Calculated properties

(111) slab in vacuum with 8 cation layers cut from bulk rhombohedral HfO₂ (space group R3), bare slab, face polarity assigned from the unrelaxed cut, indices in the 5.1 × 5.1 × 5.1 Å basis | r2SCAN+rVV10 (remark: not checked against measurements; the film left that phase as it relaxed, and what it became depends on the search) | ⟨M–O⟩ bond length of 2-coordinated O at the positive polar (P⁺) termination: 2.01 Å | average Bader charge of O_2c on the P+ surface: -1.29 e | ⟨M–O⟩ bond length of 3-coordinated O at the positive polar (P⁺) termination: 2.15 Å | average Bader charge of O_3c on the P+ surface: -1.34 e | ⟨M–O⟩ bond length of 4-coordinated O at the positive polar (P⁺) termination: 2.16 Å | average Bader charge of O_4c on the P+ surface: -1.34 e
unsupported 4-cation-layer (001) slab cleaved from ferroelectric o-ZrO₂ (Pca21), bare surfaces, in-plane lattice vectors optimized, as-cleaved areas, polar c-axis, faces assigned from the as-cleaved polarization | r2SCAN+rVV10 (remark: not checked against measurements; the film left that phase as it relaxed, and what it became depends on the search) | ⟨M–O⟩ bond length of 2-coordinated O at the positive polar (P⁺) termination: 1.98 Å | average Bader charge of O_2c on the P+ surface: -1.24 e | ⟨M–O⟩ bond length of 4-coordinated O at the positive polar (P⁺) termination: 2.23 Å | average Bader charge of O_4c on the P+ surface: -1.38 e
m-Hf₀.₅Zr₀.₅O₂ (110) slab in vacuum (P21/c, 4 cation layers), layered order with Hf and Zr each on every other plane, no surface passivation | r2SCAN+rVV10 (remark: not checked against measurements) | mean bond length of surface oxygen with 2 cation neighbours: 1.98 Å | average Bader charge of surface O_2c: -1.25 e | mean bond length of surface oxygen with 3 cation neighbours: 2.10 Å | average Bader charge of surface O_3c: -1.31 e